Simulation summary

Task: estimate the HSE06+D3 result for EuB<sub>2</sub>O<sub>3</sub>F<sub>2</sub> (space group P321).
Answer: magnetic moment 0.88 μ_B/atom